Crystal	Symmetry	Case	Theory	Remark	Axial ⁹¹Zr hyperfine coupling b (A∥ = a + 2b) [MHz]
monoclinic ZrO2	P21/c	C on O's site, charge -1, spin 1/2, on the O site with 4 Zr at a mean 2.21 Å, about C1 symmetry, nucleus: Zr with 6 O at 2.10 to 2.25 Å and 1 C at 2.24 Å, 2.24 Å from the atom with the most spin	HSE06	this charge is never the stable one; the isotropic part lacks core polarization	0.55
ordered Hf0.5Zr0.5O2	Pc	H–O defect pair (H_i–O_i), polar orthorhombic phase, Hf and Zr in alternate (001) planes, charge 0, spin 1/2, about C1 symmetry, nucleus: Zr with 8 O at 2.08 to 2.25 Å, 2.23 Å from the atom with the most spin	PBEsol on HSE06 geometries	this charge is never the stable one; the isotropic part lacks core polarization	0.66